crystal	symmetry	system	functional	remark	result
a-Al2O3 (7.2 OH/nm²)	-	HfCl4 adsorbed on a full inhibitor layer of (dimethylamino)trimethylsilane (bound by SiMe3(NMe2) + H* → SiC3H9* + C2H7N; 2.7 per nm²), cell footprint 1.11 nm²	transition-state theory on HSE06-D3(BJ)//r²SCAN+rVV10	not checked against measurements; one patch of a glass that a learned potential made; the slab has a lower form; with estimated vibrations	activation energy of non-dissociative desorption at 250 °C (Arrhenius) 0.93 eV; decadic logarithm of the molecular desorption rate constant in s⁻¹ at 150 °C 7.5; decadic logarithm of the molecular desorption rate constant in s⁻¹ at 250 °C 9.7; decadic logarithm of the molecular desorption rate constant in s⁻¹ at 350 °C 11.1
bare Si(001)-2×1 surface	-	reaction Si4H10(g) → Si2H5* + Si2H5* (dissociative adsorption; the two halves go to facing atoms of two dimer rows) at whichever two nearby dimer atoms give the lowest path (bare Si and bare Si), cell cross-section 2.36 nm² parallel to the surface	HSE06-D3(BJ)//r²SCAN+rVV10	r2SCAN+rVV10 missed its lab check on barriers; a lower path may exist; a state with two lone dangling bonds may have a lower, spin-polarized form	transition-state energy relative to the adsorbed state 0.35 eV; E_TS relative to separated reactants -0.94 eV; reverse barrier 1.84 eV; energetic span δE, max(E_j − E_i) with state j after state i 0.35 eV
oxygen vacancy in amorphous In–Ga–Zn–O (In:Ga:Zn = 3:1:1)	-	mean over samples	HSE06 + transition-state theory with r²SCAN prefactors	a learned potential made the glass; not checked against measurements	Arrhenius activation energy of the defect diffusivity (q = +2, 100–400 °C) 1.34 eV
elemental ruthenium	Fm-3m, No. 225	Pd substituting for Ru at the (111) coherent twin boundary	RPBE on r²SCAN geometries	not checked against measurements; the reference site may not be converged	segregation energy at the site closest to the fault plane (negative = bound) 0.251 eV; segregation energy at the lowest-energy site near the fault (negative = bound) -0.059 eV